First-principles data

* anatase TiO2 with 2 Al for Ti and 1 O vacancy in 8 formula units, one quasi-random cell, stress-free, space group P-1, the ideal anatase cell's axes a ≤ b, single domain at 0 K and fixed strain: r²SCAN+rVV10 with PBEsol's Born charges and ε∞ (remark: this method missed its lab check; the anatase cell is partly reconstructed) secant permittivity along b between ±1 MV/cm 21.1, induced polarization ΔP along b at E = 1 MV/cm 1.78 μC/cm², volumetric capacitive energy density at 1 MV cm⁻¹ along b 0.89 J/cm³
* anatase TiO2 with 1 Be for Ti and 2 Ta for Ti in 8 formula units, lowest arrangement found, stress-free, space group P1, the ideal anatase cell's axes a ≤ b, single domain at 0 K and fixed strain: GGA-PBEsol (remark: the same calculation in r2SCAN+rVV10 missed its lab check; the cell is polar, so this may be a frozen ferroelectric's response) secant permittivity along b between ±1 MV/cm 54.3, field-induced polarization at 1 MV/cm along the b axis, for the stiffer field polarity 4.56 μC/cm², dielectric energy density at 1 MV/cm applied in the less easily polarised sense of the b axis 2.25 J/cm³, field-induced polarization at 1 MV/cm along b in the softer sense 4.87 μC/cm², stored energy density at 1 MV/cm along the b axis for the softer field polarity 2.43 J/cm³